Computed values

Calculations on CdMgS2 [R3m] (+0.5% biaxial strain in the (0001) plane) with DFT-PBE yield an elastic strain energy of 0.344 meV atom⁻¹ and a ⟨σ_∥⟩ (tension positive) of 0.482 GPa.
Calculations on Ti4In2CN [P-3m1] (-1.5% uniaxial strain along [11-20]) with MACE-MPA-0 (machine-learned potential) yield an elastic strain energy of 2.341 meV atom⁻¹ and a tension-positive uniaxial stress of -3.383 GPa.